Computed values

Calculations on 2H-phase WSe2 (P63/mmc) with 2.08% Cl-for-Se substitution (dopant concentration 6.7×10²⁰ cm⁻³) (bulk layered crystal, periodic array of neutral dopants, at the undoped r2SCAN+rVV10 lattice, no spin-orbit coupling) with TASK on r2SCAN+rVV10 geometries (remark: the same calculation in HSE06 missed its lab check) yield a calculated energy gap change due to doping, between the band edges of host character of -0.027 eV.
Calculations on heavily doped BP (F-43m) with 1.56% substitution of P by C ([C] = 6.7×10²⁰ cm⁻³) (periodic array of neutral dopants, at the undoped r2SCAN lattice, no spin-orbit coupling) with DFT (r2SCAN) (remark: the same calculation in HSE06 missed its lab check) yield a calculated energy gap change due to doping, between the band edges of host character of -0.016 eV.